Simulation summary

1. amorphous ternary oxide containing indium and zinc in a mole ratio of 5 to 1, O atom (neighbours In at 2.08 Å (which has 5 O), In at 2.14 Å (5 O), In at 2.17 Å (5 O); 3.99 Å from the defect) at interstitial H (charge -1; as H on metal; nearest metals In at 1.9 Å, In at 2.0 Å, Zn at 2.7 Å, In at 2.9 Å and In at 3.5 Å): r²SCAN ΔSCF (remark: not checked against measurements; a learned potential made the glass; usually not the lowest form at this charge; includes a lasting rearrangement of the glass; without the cell's charged background, about 0.2 eV higher per unit of positive charge) O 1s core-level binding energy shift relative to the O average in the defect-free film -0.34 eV
2. the aqueous equilibrium [Zn(C2H4NO2)2(H2O)2] + C2H4NO2⁻ ⇌ [Zn(C2H4NO2)3]⁻ + 2 H2O, ligand, in any protonation state: glycinate: ωB97M-V/C-PCM//B3LYP-D4 with no outer waters (remark: the same calculation in ωB97M-V/SMD missed its lab check) log10 of the complex formation constant at 25 °C 10.1